Relaxed structures from a DFT study of Ga on Si's site near the interface of SiO2 on the polar faces of Al0.25Ga0.75N

They can include metastable forms and reference structures, such as a clean host or a free molecule. Learned potentials proposed many of the starting structures, and made any amorphous part.

A periodic cell (Al20Ga60H6N75O73Si32, charge +2, net moment 1 μB), relaxed in r2SCAN:
266
Lattice="11.4786 0 0 -0.4415 11.4701 0 0.8757 -0.6175 24.9292" pbc="T T T"
N 2.305 8.832 0.425
N 8.518 7.186 0.502
N 4.624 11.066 0.58
N 9.423 4.163 0.698
N 3.323 5.706 0.733
N 0.184 6.433 0.701
N 5.425 7.94 0.681
N 7.231 1.919 0.845
N 6.286 4.961 0.79
N 7.781 10.327 0.841
N 1.868 0.396 0.862
N 10.366 1.124 0.931
N 4.143 2.69 0.901
N 1.044 3.38 0.857
N 10.751 9.556 0.856
Ga 10.321 7.706 1.247
Ga 4.09 9.307 1.222
Ga 3.736 0.846 1.302
Ga 8.09 5.427 1.319
Ga 1.933 7.027 1.272
Ga 7.23 8.524 1.322
Al 1.05 10.05 1.292
Ga 6.796 0.097 1.351
Ga 9.021 2.394 1.418
Ga 2.795 3.957 1.436
Ga 11.179 4.693 1.361
Al 5.023 6.204 1.423
Al 9.482 10.849 1.448
Al 0.587 1.644 1.464
Ga 5.917 3.189 1.456
N 10.288 7.715 3.223
N 4.112 9.226 3.217
N 1.107 9.976 3.205
N 6.781 0.092 3.297
N 3.729 0.856 3.271
N 0.628 1.636 3.326
N 11.184 4.686 3.301
N 8.055 5.451 3.276
N 5.013 6.225 3.301
N 1.983 7.009 3.256
N 7.166 8.484 3.267
N 9.447 10.79 3.319
N 8.982 2.405 3.358
N 5.917 3.213 3.376
N 2.819 3.992 3.359
Ga 1.955 0.323 3.882
Ga 10.328 1.116 3.943
Ga 4.136 2.653 3.94
Ga 9.41 4.202 3.948
Al 6.327 4.973 3.929
Al 3.265 5.744 3.921
Ga 0.176 6.479 3.891
Ga 8.529 7.231 3.914
Al 5.43 7.995 3.885
Al 2.389 8.757 3.888
Ga 10.787 9.499 3.874
Ga 7.666 10.278 3.929
Ga 4.579 11.023 3.916
Ga 7.212 1.88 3.965
Ga 1.043 3.424 3.954
N 1.944 0.333 5.828
N 6.328 4.965 5.82
N 3.233 5.75 5.82
N 5.416 8.026 5.792
N 2.408 8.734 5.81
N 10.775 9.506 5.825
N 10.322 1.101 5.881
N 7.197 1.835 5.904
N 4.124 2.648 5.877
N 1.004 3.433 5.884
N 9.451 4.203 5.895
N 0.193 6.447 5.868
N 8.529 7.245 5.865
N 7.631 10.306 5.891
N 4.608 11.002 5.88
Al 1.938 6.984 6.435
Al 6.769 0.084 6.492
Ga 3.712 0.838 6.47
Ga 0.622 1.614 6.476
Ga 8.983 2.384 6.468
Ga 5.902 3.178 6.494
Ga 2.788 3.95 6.463
Al 11.198 4.686 6.461
Ga 8.08 5.457 6.512
Ga 5.011 6.24 6.506
Ga 10.31 7.739 6.472
Ga 7.175 8.504 6.506
Al 4.137 9.254 6.462
Ga 1.061 10.02 6.46
Ga 9.438 10.772 6.469
N 11.201 4.65 8.349
N 1.938 6.964 8.339
N 6.771 0.098 8.392
N 3.689 0.88 8.416
N 0.648 1.561 8.429
N 8.986 2.365 8.401
N 5.874 3.211 8.448
N 2.812 3.905 8.402
N 10.278 7.759 8.434
N 4.165 9.228 8.375
N 1.056 10.081 8.421
N 9.447 10.755 8.432
N 8.031 5.432 8.469
N 5.057 6.232 8.497
N 7.129 8.47 8.476
Al 4.123 2.664 8.946
Ga 0.141 6.447 8.921
Al 1.978 0.349 9.028
Ga 10.322 1.092 8.977
Ga 7.207 1.895 9.04
Ga 9.424 4.165 8.995
Ga 3.273 5.673 9.042
Ga 2.368 8.769 8.971
Ga 7.655 10.268 9.031
Ga 4.565 11.034 9.031
Ga 1.044 3.364 9.06
Al 6.31 4.936 9.132
Ga 8.502 7.222 9.079
Al 5.401 7.996 9.147
Ga 10.795 9.524 9.106
N 4.097 2.722 10.784
N 2.046 0.381 10.914
N 10.316 1.029 10.946
N 9.437 4.102 10.9
N 0.168 6.456 10.86
N 2.304 8.715 10.903
N 7.676 10.248 10.941
N 7.276 1.903 11.01
N 0.988 3.254 11.022
N 3.188 5.706 11.028
N 4.547 11.013 11.021
N 6.299 4.913 11.086
N 8.503 7.202 11.068
N 5.301 8.059 11.12
Al 1.886 6.968 11.196
N 10.816 9.515 11.159
Ga 6.793 0.09 11.543
Ga 3.812 0.987 11.483
Al 9.039 2.379 11.498
Ga 11.203 4.626 11.51
Al 0.606 1.441 11.596
Ga 5.817 3.07 11.604
Ga 10.319 7.678 11.563
Ga 2.756 3.872 11.669
Ga 8.122 5.354 11.655
Ga 7.145 8.51 11.68
Al 3.908 9.337 11.651
Ga 9.392 10.74 11.671
Ga 4.96 6.204 11.799
Ga 1.133 10.177 11.786
O 0.574 0.341 13.02
O 5.083 1.972 13.047
O 9.916 2.111 13.014
O 2.651 9.809 13.12
H 2.794 3.775 13.19
O 11.303 5.245 13.218
O 6.977 -0.055 13.313
H 10.286 7.558 13.274
O 8.612 5.048 13.367
O 7.321 8.807 13.47
O 5.047 6.056 13.62
O 9.049 10.769 13.661
Si 7.44 10.309 14.039
Ga 10.643 0.724 14.13
Si 10.006 5.139 14.163
O 3.323 7.739 14.558
Si 5.214 2.275 14.658
Si 3 9.311 14.676
O 6.395 3.413 14.768
Si 4.195 6.41 14.944
O 4.367 10.105 14.907
O 10.161 3.861 15.121
O 10.017 6.516 15.081
O 3.749 2.742 15.16
O 3.057 5.285 15.226
O 5.64 1.035 15.592
O 6.896 10.426 15.568
O 10.91 1.393 15.737
O 1.186 3.387 15.659
Si 2.736 3.816 15.819
O 1.859 9.529 15.795
O 7.738 5.596 15.865
Si 5.37 10.927 15.868
Si 11.147 2.962 16.045
Si 7.108 4.082 16.069
O 5.076 6.649 16.324
Si 8.909 6.683 16.261
O 8.629 8.283 16.461
O 10.894 9.66 16.611
O 8.146 3.039 16.737
O 5.912 4.311 17.14
Si 0.941 9.388 17.138
Si 9.444 9.41 17.325
O 3.002 3.845 17.391
O 4.872 10.56 17.355
O 10.643 3.227 17.576
O 8.586 10.762 17.595
Si 5.597 5.818 17.655
O 9.466 6.204 17.705
O 1.045 7.93 17.881
Si 9.097 3.021 18.065
O 1.414 10.519 18.213
O 6.936 6.327 18.47
Si 3.144 4.671 18.749
O 4.4 5.699 18.728
O 8.96 1.619 18.836
O 9.835 8.918 18.823
Si 5.365 -0.392 18.882
Si 8.468 0.092 18.918
Si 8.439 5.81 18.907
O 1.84 5.591 18.998
O 6.884 0.063 19.113
O 4.447 0.944 19.054
O 8.567 4.199 19.061
Si 1.381 7.115 19.266
Si 1.638 -0.347 19.712
O 1.999 1.227 19.805
O 3.391 3.478 19.808
O 4.468 9.827 19.835
Si 3.48 1.88 19.972
O 2.592 7.91 19.988
Si 9.904 9.855 20.159
O 8.612 10.805 20.231
O 11.157 10.864 20.158
O 8.92 6.505 20.281
O 11.584 6.956 20.272
Si 3.254 9.191 20.71
O 2.144 10.374 20.797
Si 10.19 7.161 21.046
O 9.983 8.746 21.314
O 4.098 1.783 21.465
O 5.886 -0.22 22.057
O 3.621 8.738 22.248
Si 5.062 1.075 22.486
O 10.148 6.5 22.566
O 6.109 8.624 23.136
O 6.278 1.962 23.164
O 1.613 7.245 23.198
O 5.421 4.028 23.331
O 11.554 4.23 23.283
O 10.167 1.916 23.412
O 8.895 4.192 23.35
O 2.812 4.608 23.357
O 7.422 6.214 23.419
O 1.521 0.873 23.501
O 4.773 6.484 23.474
Si 2.67 8.384 23.536
Ga 6.006 10.362 23.546
O 8.187 -0.569 23.566
O 8.671 8.312 23.578
O 10.323 10.332 23.608
O 4.096 0.504 23.686
Ga 1.255 5.524 23.68
Si 9.02 6.75 23.695
O 1.886 9.817 23.68
Si 10.268 3.46 23.815
Ga 7.16 4.207 23.785
Si 6.155 7.243 23.847
Ga 11.253 0.58 23.879
Si 4.245 4.996 23.88
Si 2.647 -0.109 24.037
Si 8.852 9.849 23.998
H 8.125 1.27 24.75
H 5.089 2.126 24.817
H 1.941 2.753 24.76
H 11.572 9.036 24.765

A periodic cell (Al20Ga60H6N75O73Si32, charge +1), relaxed in r2SCAN:
266
Lattice="11.4786 0 0 -0.4415 11.4701 0 0.8757 -0.6175 24.9292" pbc="T T T"
N 8.491 7.176 0.499
N 2.293 8.84 0.455
N 4.622 11.066 0.592
N 9.401 4.155 0.7
N 3.29 5.719 0.732
N 0.155 6.446 0.72
N 5.418 7.936 0.694
N 6.238 4.895 0.761
N 1.874 0.414 0.876
N 10.37 1.132 0.942
N 7.225 1.905 0.88
N 1.028 3.394 0.865
N 10.75 9.566 0.858
N 7.783 10.328 0.851
N 4.13 2.698 0.964
Ga 10.289 7.714 1.241
Ga 4.09 9.303 1.218
Ga 3.741 0.848 1.312
Ga 8.029 5.407 1.262
Ga 1.916 7.035 1.276
Ga 7.216 8.518 1.311
Al 1.048 10.066 1.292
Ga 6.79 0.085 1.356
Ga 9.013 2.392 1.42
Ga 2.782 3.976 1.433
Ga 11.15 4.701 1.353
Al 5.016 6.177 1.383
Al 9.482 10.856 1.45
Al 0.589 1.655 1.471
Ga 5.909 3.17 1.508
N 10.274 7.727 3.226
N 4.104 9.23 3.228
N 1.097 9.989 3.214
N 6.777 0.091 3.313
N 3.724 0.857 3.293
N 0.623 1.646 3.34
N 11.168 4.694 3.305
N 8.038 5.452 3.258
N 5.005 6.223 3.287
N 1.969 7.018 3.269
N 7.159 8.488 3.266
N 9.444 10.8 3.327
N 8.976 2.407 3.371
N 5.912 3.206 3.425
N 2.805 4.001 3.371
Ga 1.949 0.331 3.887
Ga 10.324 1.125 3.949
Ga 4.12 2.656 3.943
Ga 9.392 4.212 3.94
Al 6.319 4.981 3.92
Al 3.259 5.754 3.911
Ga 0.162 6.488 3.884
Ga 8.515 7.228 3.899
Al 5.422 7.994 3.868
Al 2.38 8.766 3.888
Ga 10.78 9.505 3.874
Ga 7.662 10.275 3.923
Ga 4.573 11.023 3.916
Ga 7.211 1.874 3.978
Ga 1.03 3.439 3.955
N 1.94 0.346 5.842
N 6.327 4.981 5.819
N 3.228 5.763 5.819
N 5.412 8.034 5.787
N 2.4 8.747 5.821
N 10.77 9.518 5.83
N 10.319 1.113 5.899
N 7.197 1.84 5.927
N 4.115 2.655 5.887
N 0.996 3.447 5.894
N 9.445 4.214 5.902
N 0.183 6.458 5.87
N 8.526 7.253 5.861
N 7.628 10.309 5.89
N 4.604 11.011 5.888
Al 1.926 6.993 6.428
Al 6.768 0.081 6.486
Ga 3.712 0.844 6.474
Ga 0.623 1.628 6.482
Ga 8.983 2.399 6.478
Ga 5.896 3.196 6.473
Ga 2.785 3.965 6.454
Al 11.192 4.702 6.464
Ga 8.078 5.473 6.513
Ga 5.008 6.252 6.493
Ga 10.303 7.752 6.476
Ga 7.174 8.508 6.501
Al 4.136 9.263 6.453
Ga 1.051 10.035 6.466
Ga 9.43 10.777 6.467
N 1.93 6.974 8.337
N 6.772 0.092 8.393
N 3.7 0.89 8.431
N 0.656 1.579 8.448
N 8.984 2.378 8.434
N 5.869 3.238 8.434
N 2.819 3.923 8.395
N 11.204 4.671 8.361
N 10.275 7.786 8.438
N 4.168 9.242 8.374
N 1.051 10.103 8.436
N 9.435 10.765 8.431
N 8.038 5.453 8.475
N 5.06 6.244 8.49
N 7.129 8.479 8.475
Al 4.126 2.682 8.936
Ga 0.125 6.479 8.945
Ga 2.367 8.78 8.935
Al 1.99 0.366 9.039
Ga 10.332 1.075 8.96
Ga 7.171 1.899 8.984
Ga 9.429 4.2 8.992
Ga 3.275 5.694 9.025
Ga 7.658 10.267 9.034
Ga 4.575 11.039 9.043
Ga 1.06 3.391 9.057
Al 6.32 4.958 9.125
Ga 8.512 7.247 9.117
Al 5.404 8.004 9.131
Ga 10.779 9.549 9.133
N 4.117 2.74 10.776
N 2.104 0.392 10.944
N 10.528 1.409 10.902
N 9.441 4.164 10.93
N 0.162 6.493 10.877
N 2.323 8.726 10.868
N 7.232 1.916 10.954
N 1.081 3.324 11.02
N 3.207 5.746 11.013
N 7.664 10.234 10.956
N 6.319 4.941 11.096
N 8.523 7.249 11.074
N 5.292 8.059 11.107
N 10.817 9.595 11.147
N 4.59 11.015 11.057
Al 1.883 6.984 11.181
Al 8.977 2.431 11.273
Ga 3.874 1.006 11.508
Ga 11.249 4.665 11.496
Ga 6.834 0.108 11.595
Al 0.773 1.534 11.634
Ga 5.822 3.104 11.577
Al 3.921 9.336 11.639
Ga 2.812 3.93 11.664
Ga 8.144 5.429 11.681
Ga 7.121 8.484 11.668
Ga 1.167 10.137 11.687
Ga 4.962 6.219 11.795
Ga 10.343 7.694 11.766
Ga 9.309 10.514 11.865
O 9.65 0.945 12.097
O 5.091 1.926 13.025
O 0.616 0.501 13.091
O 2.623 9.768 13.105
H 2.908 3.82 13.18
O 11.396 5.099 13.238
H 10.458 7.799 13.297
O 7.214 0.038 13.355
O 8.677 5.122 13.383
O 7.195 8.823 13.466
O 5.016 6.053 13.62
O 9.131 10.51 13.9
Si 7.429 10.263 14.131
Si 10.087 5.025 14.157
Ga 10.844 0.318 14.348
Si 5.198 2.259 14.636
O 3.308 7.729 14.593
O 6.368 3.412 14.72
Si 2.989 9.301 14.664
O 4.346 10.134 14.847
O 10.137 3.557 14.874
Si 4.173 6.39 14.953
O 3.728 2.717 15.132
O 3.039 5.256 15.243
O 10.181 6.22 15.268
O 5.636 1.031 15.581
O 1.159 3.318 15.61
O 6.814 10.373 15.625
O 10.925 1.253 15.815
Si 2.704 3.777 15.808
O 1.89 9.56 15.815
O 7.745 5.565 15.874
Si 5.298 10.922 15.886
Si 11.12 2.863 15.965
Si 7.081 4.068 16.034
O 5.065 6.627 16.324
Si 8.99 6.563 16.291
O 8.756 8.189 16.4
O 10.947 9.683 16.57
O 8.101 3.001 16.684
O 5.875 4.277 17.096
Si 0.979 9.403 17.164
Si 9.506 9.346 17.28
O 4.73 10.567 17.343
O 2.941 3.778 17.384
O 10.582 3.232 17.461
O 8.613 10.681 17.515
Si 5.564 5.773 17.65
O 9.441 6.151 17.782
O 1.057 7.941 17.898
Si 9.057 2.979 18.006
O 1.423 10.547 18.236
O 6.893 6.257 18.491
O 8.955 1.549 18.728
Si 3.099 4.612 18.741
O 4.352 5.644 18.696
Si 8.477 0.016 18.83
O 9.912 8.893 18.782
Si 5.342 -0.446 18.894
Si 8.391 5.741 18.945
O 6.894 -0.054 19.001
O 8.523 4.12 19.042
O 1.798 5.548 18.967
O 4.484 0.911 19.14
Si 1.364 7.075 19.273
Si 1.671 -0.369 19.77
O 3.371 3.443 19.81
O 4.462 9.744 19.805
O 2.081 1.183 19.97
O 2.596 7.829 19.997
Si 3.564 1.866 20.097
Si 9.933 9.823 20.131
O 8.629 10.758 20.15
O 11.174 10.848 20.174
O 8.881 6.445 20.305
O 11.554 6.91 20.263
Si 3.268 9.114 20.719
O 2.143 10.274 20.81
Si 10.159 7.114 21.055
O 9.966 8.709 21.279
O 4.314 1.907 21.523
O 5.794 -0.24 22.076
O 3.638 8.659 22.238
Si 5.242 1.168 22.6
O 10.101 6.466 22.568
O 5.35 4.19 23.243
O 1.551 7.314 23.249
O 6.145 8.644 23.164
O 11.478 4.28 23.296
O 6.442 1.941 23.379
O 10.198 1.915 23.395
O 8.781 4.109 23.397
O 2.752 4.703 23.354
O 7.396 6.257 23.403
O 1.551 0.883 23.506
O 4.676 6.614 23.549
Ga 6.021 10.385 23.52
O 8.21 -0.559 23.568
O 8.735 8.33 23.58
Si 2.697 8.381 23.554
O 10.344 10.347 23.618
O 4.136 0.645 23.746
Ga 7.019 3.721 23.737
Ga 1.189 5.574 23.691
Si 8.955 6.743 23.686
O 2.005 9.865 23.676
Si 10.209 3.461 23.809
Si 6.148 7.242 23.843
Ga 11.284 0.592 23.887
Si 4.202 5.079 23.857
Si 2.717 -0.055 24.043
Si 8.87 9.859 24.004
H 8.068 1.261 24.783
H 1.93 2.764 24.768
H 11.57 9.043 24.765
H 5.101 2.125 24.879

A periodic cell (Al20Ga60H6N75O73Si32, net moment 1 μB), relaxed in r2SCAN:
266
Lattice="11.4786 0 0 -0.4415 11.4701 0 0.8757 -0.6175 24.9292" pbc="T T T"
N 2.286 8.832 0.442
N 8.482 7.167 0.49
N 4.613 11.053 0.584
N 9.391 4.146 0.684
N 6.23 4.884 0.745
N 3.283 5.708 0.717
N 0.147 6.436 0.702
N 5.411 7.922 0.682
N 1.021 3.384 0.849
N 10.742 9.554 0.843
N 7.773 10.315 0.841
N 1.865 0.405 0.865
N 10.362 1.123 0.93
N 7.215 1.893 0.866
N 4.122 2.688 0.953
Ga 10.28 7.703 1.231
Ga 4.082 9.289 1.21
Ga 6.781 0.074 1.348
Ga 3.731 0.838 1.303
Ga 11.142 4.69 1.338
Ga 8.02 5.397 1.252
Ga 1.908 7.024 1.262
Ga 7.208 8.505 1.304
Al 1.039 10.056 1.279
Ga 9.002 2.382 1.406
Ga 2.774 3.966 1.423
Al 5.008 6.164 1.372
Al 9.474 10.845 1.434
Al 0.581 1.646 1.459
Ga 5.9 3.159 1.497
N 8.026 5.438 3.242
N 10.264 7.713 3.211
N 4.095 9.216 3.216
N 1.089 9.975 3.198
N 6.766 0.079 3.301
N 3.714 0.844 3.28
N 0.615 1.635 3.324
N 11.159 4.68 3.287
N 4.997 6.208 3.273
N 1.961 7.004 3.251
N 7.15 8.475 3.254
N 9.435 10.786 3.308
N 8.965 2.394 3.351
N 5.902 3.195 3.41
N 2.796 3.989 3.358
Ga 1.938 0.318 3.876
Ga 10.314 1.113 3.932
Ga 4.112 2.644 3.937
Ga 1.02 3.426 3.948
Ga 9.381 4.198 3.926
Al 6.309 4.967 3.916
Al 3.252 5.741 3.902
Ga 0.153 6.474 3.872
Ga 8.505 7.212 3.891
Al 5.414 7.978 3.86
Al 2.37 8.751 3.876
Ga 10.771 9.493 3.862
Ga 7.653 10.263 3.913
Ga 4.563 11.01 3.909
Ga 7.202 1.863 3.969
N 1.926 0.33 5.826
N 6.316 4.963 5.811
N 3.222 5.748 5.805
N 0.174 6.441 5.847
N 8.515 7.233 5.846
N 5.405 8.015 5.772
N 2.39 8.728 5.803
N 10.762 9.504 5.813
N 10.311 1.099 5.872
N 7.188 1.827 5.909
N 4.106 2.64 5.876
N 0.984 3.433 5.883
N 9.431 4.196 5.878
N 7.619 10.296 5.872
N 4.59 10.997 5.876
Ga 2.776 3.951 6.447
Al 1.916 6.972 6.418
Al 4.128 9.242 6.441
Al 6.758 0.07 6.478
Ga 3.693 0.832 6.467
Ga 0.606 1.611 6.475
Ga 8.977 2.381 6.468
Ga 5.888 3.178 6.483
Al 11.171 4.689 6.452
Ga 8.069 5.451 6.515
Ga 5.001 6.235 6.497
Ga 10.293 7.735 6.46
Ga 7.166 8.494 6.494
Ga 1.044 10.017 6.456
Ga 9.422 10.768 6.456
N 11.168 4.662 8.336
N 1.918 6.946 8.32
N 6.753 0.081 8.369
N 3.665 0.878 8.421
N 0.637 1.565 8.435
N 8.978 2.357 8.406
N 5.858 3.215 8.435
N 2.807 3.91 8.383
N 10.266 7.766 8.407
N 4.161 9.214 8.35
N 1.051 10.078 8.422
N 9.431 10.758 8.404
N 8.028 5.424 8.466
N 5.051 6.227 8.492
N 7.123 8.464 8.456
Al 4.111 2.666 8.939
Ga 0.106 6.459 8.943
Ga 2.368 8.744 8.918
Al 1.958 0.347 9.03
Ga 10.31 1.074 8.989
Ga 7.184 1.88 9.015
Ga 1.028 3.4 9.014
Ga 9.406 4.154 9.033
Ga 3.265 5.676 9.033
Ga 7.648 10.261 9.021
Ga 4.55 11.023 9.008
Al 6.315 4.935 9.136
Ga 8.505 7.223 9.099
Al 5.405 7.992 9.136
Ga 10.763 9.526 9.105
N 4.078 2.718 10.78
N 7.212 1.877 10.943
N 9.419 4.086 10.941
N 0.137 6.482 10.866
N 2.341 8.673 10.853
N 7.676 10.258 10.93
N 1.988 0.377 10.975
N 10.262 1.1 10.964
N 0.992 3.326 10.955
N 3.191 5.709 11.024
N 8.524 7.224 11.033
N 4.505 11.002 10.983
N 6.314 4.916 11.099
N 5.309 8.057 11.109
N 10.805 9.575 11.098
Al 1.859 6.94 11.197
Ga 6.77 0.082 11.523
Ga 3.8 0.98 11.466
Al 0.588 1.572 11.47
Ga 11.182 4.669 11.522
Al 8.938 2.374 11.602
Ga 5.817 3.068 11.592
Al 3.929 9.323 11.65
Ga 1.159 10.038 11.579
Ga 2.748 3.886 11.66
Ga 8.159 5.4 11.685
Ga 10.308 7.726 11.749
Ga 7.176 8.494 11.66
Ga 9.386 10.78 11.686
Ga 4.971 6.206 11.796
O 11.552 0.898 13.004
O 5.118 2.002 13.049
O 2.649 9.745 13.1
H 2.766 3.736 13.177
O 6.739 -0.295 13.265
O 8.909 2.168 13.287
O 11.439 5.126 13.254
H 10.498 7.834 13.267
O 8.755 5.311 13.383
O 7.341 8.713 13.466
O 5.02 6.048 13.619
O 8.916 10.825 13.639
Si 7.365 10.227 14.003
Ga 10.034 1.098 14.142
Si 10.138 5.204 14.199
O 3.344 7.738 14.618
Si 5.253 2.303 14.658
Si 2.98 9.301 14.685
O 6.397 3.47 14.792
Si 4.198 6.39 14.963
O 4.292 10.16 14.961
O 3.771 2.73 15.16
O 10.2 3.901 15.153
O 3.057 5.264 15.248
O 10.189 6.485 15.228
O 6.868 10.386 15.549
O 5.705 1.059 15.577
O 10.825 1.421 15.706
O 1.213 3.331 15.73
Si 2.756 3.789 15.844
O 1.833 9.517 15.801
O 7.812 5.591 15.905
Si 5.367 10.946 15.87
Si 11.144 2.968 16.067
Si 7.161 4.09 16.087
O 5.096 6.61 16.336
Si 9.009 6.657 16.304
O 8.677 8.256 16.494
O 8.175 3.014 16.747
O 10.907 9.696 16.672
O 5.977 4.301 17.182
Si 0.952 9.409 17.171
O 3.073 3.819 17.408
Si 9.457 9.403 17.353
O 4.914 10.615 17.377
O 10.658 3.211 17.615
O 8.568 10.738 17.628
Si 5.625 5.801 17.679
O 9.501 6.198 17.779
O 1.051 7.952 17.922
Si 9.107 3.008 18.089
O 1.463 10.548 18.231
O 6.948 6.333 18.502
O 4.424 5.683 18.748
Si 3.17 4.65 18.766
Si 5.393 -0.406 18.927
O 8.961 1.605 18.861
Si 8.445 5.804 18.944
O 9.85 8.914 18.854
Si 8.488 0.072 18.963
O 1.856 5.572 18.968
O 4.488 0.932 19.125
O 8.563 4.187 19.08
O 6.912 0.019 19.199
Si 1.389 7.089 19.279
Si 1.698 -0.348 19.751
O 3.4 3.473 19.842
O 4.475 9.769 19.805
O 2.093 1.209 19.95
O 2.612 7.857 20.006
Si 3.576 1.887 20.086
Si 9.958 9.85 20.184
O 11.203 10.87 20.162
O 8.917 6.508 20.315
O 11.594 6.897 20.287
O 8.67 10.805 20.27
Si 3.283 9.144 20.718
O 2.166 10.312 20.816
Si 10.205 7.138 21.071
O 10.063 8.733 21.33
O 4.318 1.898 21.52
O 5.782 -0.255 22.081
O 3.643 8.678 22.242
Si 5.237 1.156 22.596
O 10.122 6.466 22.58
O 5.344 4.178 23.231
O 1.556 7.305 23.231
O 6.147 8.631 23.154
O 11.478 4.262 23.283
O 2.746 4.696 23.34
O 6.438 1.929 23.376
O 10.187 1.905 23.381
O 8.776 4.099 23.378
O 7.397 6.247 23.392
O 1.542 0.877 23.495
O 4.675 6.602 23.533
Si 2.693 8.379 23.542
Ga 6.012 10.369 23.519
O 8.198 -0.568 23.564
O 8.728 8.323 23.565
O 10.334 10.342 23.62
O 4.125 0.639 23.741
Ga 7.014 3.71 23.724
Ga 1.181 5.567 23.673
Si 8.955 6.737 23.677
O 1.985 9.856 23.671
Si 10.202 3.451 23.794
Si 4.197 5.068 23.843
Si 6.146 7.229 23.832
Ga 11.276 0.586 23.877
Si 2.707 -0.063 24.032
Si 8.859 9.851 23.996
H 8.055 1.247 24.77
H 1.924 2.754 24.752
H 11.563 9.029 24.751
H 5.093 2.115 24.868
